[r²SCAN+SOC] Sn3Ge3Si (Imm2), neutral Si interstitial, 28-atom cell: density of states within about 0.4 eV of the Fermi energy = 0.170 states/eV per atom
[hybrid DFT (HSE06)] ScPt5P (#123), V_P⁰, 28-atom cell: density of states within about 0.4 eV of the Fermi energy = 0.344 states/eV per atom
[DFT (r2SCAN)] Nb2Si3C5 (#156), V_C⁰ (site 2 of 5), 40-atom cell: density of states within about 0.4 eV of the Fermi energy = 0.343 states/eV per atom
[DFT (r2SCAN)] Sc3In2Te6 (C2/m): density of states within about 0.4 eV of the Fermi energy = 0.257 states/eV per atom
[OFR2] Ag2V3S6Te (P-62m), Cu substituting for Ag, 1 in 6: density of states within about 0.4 eV of the Fermi energy = 0.467 states/eV per atom
[DFT (PBEsol)] NbW4CN4 (P3m1): density of states within about 0.4 eV of the Fermi energy = 0.376 states/eV per atom, Voigt–Reuss–Hill shear modulus = 195.7 GPa, E_VRH = 502.4 GPa, single-crystal elastic constant C11 = 673.0 GPa, single-crystal elastic constant C12 = 199.2 GPa, single-crystal elastic constant C13 = 248.7 GPa
[r²SCAN+SOC] Sc4Pd2AgIn (#166), V_Sc⁰ (8-fold site), 32-atom cell: density of states within about 0.4 eV of the Fermi energy = 0.671 states/eV per atom
[DFT (PBEsol)] Ag2In (#189), Al_In (site 1 of 2), 1 in 9 (remark: doubtful: the k-mesh, or the interpolation on it, may be too coarse): density of states within about 0.4 eV of the Fermi energy = 0.286 states/eV per atom
[hybrid DFT (HSE06)] AgGa2Se4 (#111), O_i⁰, 28-atom cell: density of states within about 0.4 eV of the Fermi energy = 0.267 states/eV per atom
[OFR2] Fe4PdNi7 (P-1), neutral Pd-on-Fe antisite (next to 3 Fe, 8 Ni and 1 Pd), 24-atom cell: density of states within about 0.4 eV of the Fermi energy = 0.927 states/eV per atom, DOS spin polarization near EF = -62.31 %, total spin magnetic moment of the cell = 30.07 Bohr magnetons, maximum local spin moment = 2.894 Bohr magnetons
[DFT (r2SCAN)] Co3CuAl3 (#160): density of states within about 0.4 eV of the Fermi energy = 0.578 states/eV per atom, DOS spin polarization near EF = -44.82 %, maximum local spin moment = 1.936 Bohr magnetons
[hybrid DFT (HSE06)] Zr2RuPt3Si4 (#115), V_Pt⁰ (5-fold site), 30-atom cell: density of states within about 0.4 eV of the Fermi energy = 0.252 states/eV per atom
[BEEF-vdW] TiMoN (#129), W_Mo, 1 in 8: density of states within about 0.4 eV of the Fermi energy = 0.601 states/eV per atom
[BEEF-vdW] Ga5N2Sb3 (Cm): density of states within about 0.4 eV of the Fermi energy = 0.155 states/eV per atom
[hybrid DFT (HSE06)] hP16-tungsten triboride, V_W⁰ (site 2 of 2), 48-atom cell: density of states within about 0.4 eV of the Fermi energy = 0.097 states/eV per atom
[rVV10] Zr2TiSn2Se10 (#12): density of states within about 0.4 eV of the Fermi energy = 0.231 states/eV per atom
[DFT (r2SCAN)] Ti5Cu (#65), Pt_Cu, 1 in 6: density of states within about 0.4 eV of the Fermi energy = 1.351 states/eV per atom
[HSE03] MgLuScB6 (P-6m2): density of states within about 0.4 eV of the Fermi energy = 0.177 states/eV per atom, alloy formation enthalpy from the P6/mmm parent compounds MgSc2B6 and MgLu2B6 = 4.794 meV/atom
[DFT (PBEsol)] Co3CuAl (P2/m): density of states within about 0.4 eV of the Fermi energy = 1.093 states/eV per atom, DOS spin polarization near EF = -49.58 %, maximum local spin moment = 1.588 Bohr magnetons, alloy formation enthalpy from the R-3m parent compounds Cu4Al and Co4Al = 56.06 meV/atom
[GAM] VAgGa (#129), W_V, 1 in 8: density of states within about 0.4 eV of the Fermi energy = 0.497 states/eV per atom
[r²SCAN+SOC] V4MnAl (#123), Ti_V (next to 4 Al, 1 Mn and 9 V), 1 in 16: density of states within about 0.4 eV of the Fermi energy = 0.999 states/eV per atom
[hybrid DFT (HSE06)] Ni4AgIn (#216), Au_Ag, 1 in 4 (remark: not the ground state; doubtful): density of states within about 0.4 eV of the Fermi energy = 0.629 states/eV per atom
[rev-vdW-DF2] Ba4Ag2Ga (R-3m), neutral Ag-on-Ga antisite, 28-atom cell: density of states within about 0.4 eV of the Fermi energy = 0.852 states/eV per atom
[hybrid DFT (HSE06)] Au4Sn2Sb (#11), Ga_Au (7-fold site), 1 in 16: density of states within about 0.4 eV of the Fermi energy = 0.378 states/eV per atom